Simulation summary

Formula	Symmetry	System	Method	Remark	E_surf [J/m^2]
B7BeLa2	Pmc21	(110)-oriented surface	r2SCAN	-	2.03
Ca3OSn	P63/mmc	(20-21)-oriented surface	r2SCAN	perhaps lowered by a distortion	0.92
Ga2Ir5Sr2	R-3m	(10-10)-oriented surface	r2SCAN	-	1.67
Cd3GeTe4	I-42m	(111)-oriented surface	r2SCAN+rVV10	may be polar	0.33